Calculated properties

crystal; symmetry; theory; result
YCs2F5; P4/mmm; r2SCAN + SOC; "valence spin splitting 0.00 meV; valence spin splitting coefficient α 0.00 eV Å; conduction spin splitting 0.00 meV; conduction spin splitting coefficient α 0.00 eV Å"
FrNa3Li12Ge4O16; I4/m; r²SCAN; "calculated least direct gap 4.68 eV; calculated band gap with spin-orbit coupling 4.63 eV; calculated least direct gap with spin-orbit coupling 4.69 eV"